Formula  Space group  System  Functional  Remark  Surface energy [J/m2]
(10-10)-oriented ScAlN<sub>2</sub> surface  R-3m  film thickness 4.4 Å  PET-OMat-S (machine-learned potential)  -  2.48
(11-20)-oriented CuSi<sub>2</sub>P<sub>3</sub> surface  P3m1  film thickness 5.6 Å  PBE+D4  doubtful: it includes the strain energy of another functional's geometry  0.77
(100)-oriented anti-Ruddlesden–Popper Ca<sub>4</sub>As<sub>2</sub>O surface  I4/mmm  film thickness 11.2 Å  PBEsol  -  0.99
CuO  P42/mmc  (101) surface, 10.2 Å film  PET-OMat-S (machine-learned potential)  -  0.67
(11-20)-oriented In<sub>2</sub>AlSb<sub>2</sub>As surface  P3m1  film thickness 4.4 Å  LDA  doubtful: it includes the strain energy of another functional's geometry  0.50
(11-20)-oriented KCaCO<sub>3</sub>F surface  P-6m2  film thickness 7.7 Å  WC  doubtful: it includes the strain energy of another functional's geometry  0.54
B2 MgY  Pm-3m  (110) surface, 16.1 Å film  r2SCAN  doubtful: it includes the strain energy of another functional's geometry  1.07
(100)-oriented tetragonal HfO<sub>2</sub> surface  -  film thickness 10.7 Å  SevenNet-0 (machine-learned potential)  -  0.98
In3AsSb2  Imm2  (010) surface, 20.7 Å film  PBE+D3  -  0.51
(10-10)-oriented Nb<sub>2</sub>CN surface  P-3m1  film thickness 7.8 Å  PBE  doubtful: it includes the strain energy of another functional's geometry  2.22
(100)-oriented Mg<sub>2</sub>SnSiN<sub>4</sub> surface  I-4  film thickness 11.8 Å  PBE  -  2.77
(100)-oriented AlB<sub>2</sub>N<sub>2</sub>P surface  Imm2  film thickness 6.4 Å  PBE+D3  doubtful: it includes the strain energy of another functional's geometry  2.12
(010)-oriented Sc<sub>4</sub>AlInN<sub>6</sub> surface  Pmmn  film thickness 14.2 Å  PBE  -  2.46
(110)-oriented L10 TiAl surface  -  film thickness 12.0 Å  PET-MAD-S 1.6 (machine-learned potential)  -  1.90
(11-20)-oriented NaMoO<sub>2</sub> surface  R-3m  film thickness 7.1 Å  PBE  doubtful: it includes the strain energy of another functional's geometry  1.02
(001)-oriented thenardite-type Ag<sub>2</sub>SO<sub>4</sub> surface  -  film thickness 15.3 Å  PBE  -  0.30
(010)-oriented W<sub>2</sub>MoSi<sub>6</sub> surface  Fmmm  film thickness 15.7 Å  MACE-MPA-0 (machine-learned potential)  -  2.22
(010)-oriented Bi<sub>2</sub>Sb<sub>2</sub>Se<sub>3</sub>Te<sub>3</sub> surface  Cm  film thickness 6.3 Å  PET-OMat-S (machine-learned potential)  -  0.25
(11-20)-oriented CdZnS<sub>2</sub> surface  P3m1  film thickness 7.9 Å  PET-OMat-S+D3(BJ) (machine-learned potential)  -  0.49
NiAs-type IrSn  P63/mmc  (10-10) surface, 13.8 Å film  LDA  doubtful: it includes the strain energy of another functional's geometry  1.44
(010)-oriented In<sub>3</sub>GaP<sub>4</sub> surface  Cm  film thickness 4.1 Å  r2SCAN  -  0.55
(001)-oriented FeCo<sub>4</sub> surface  Immm  film thickness 12.6 Å  PET-OMat-S (machine-learned potential)  -  2.42
(001)-oriented WPt surface  Pmma  film thickness 19.9 Å  SevenNet-l3i5 (machine-learned potential)  -  1.47
(001)-oriented cubic ScN surface  -  film thickness 18.1 Å  optB88-vdW  doubtful: it includes the strain energy of another functional's geometry  1.54